Computed values

Crystal  Symmetry  Case  Method  Result
rock-salt YSb  Fm-3m  -  PBE  density of states within about 0.2 eV of the Fermi level 0.145 states/eV per atom
GeCrTe₃  -  sheet  revPBE  largest spin moment on one atom 3.562 μB